Simulation summary

Task: estimate the r²SCAN with a full core hole result for an O atom (of a hydroxyl; neighbours Ga at 1.90 Å (which has 5 O), Zn at 2.02 Å (4 O); H at 0.973 Å; 0.97 Å from the defect) at interstitial H (charge +1; as a hydroxyl; nearest metals Ga at 2.4 Å, Ga at 2.4 Å, Zn at 2.5 Å, Zn at 2.6 Å and Zn at 2.9 Å) in amorphous gallium zinc oxide with an atomic Ga:Zn ratio of 1:1 (1 eV broadening, energy scale calibrated to ZnO's measured peak) (remark: not checked against measurements; a learned potential made the glass).
Answer: peak cross-section of the O K-edge absorption (1st of 2 peaks) 1.28 Mb and peak cross-section of the O K-edge absorption (2nd of 2 peaks) 0.99 Mb

Task: estimate the r²SCAN with a full core hole result for an O atom (neighbours Ga at 1.81 Å (which has 4 O), Zn at 2.00 Å (4 O), In at 2.11 Å (5 O)) in amorphous In-Ga-Zn oxide (In:Ga:Zn = 2:1:2) (defect-free, quenched sample 6, 1 eV broadening, energy scale calibrated to ZnO's measured peak) (remark: not checked against measurements; a learned potential made the glass).
Answer: peak cross-section of the O K-edge absorption (1st of 3 peaks) 1.09 Mb, peak cross-section of the O K-edge absorption (2nd of 3 peaks) 1.18 Mb and peak cross-section of the O K-edge absorption (3rd of 3 peaks) 0.37 Mb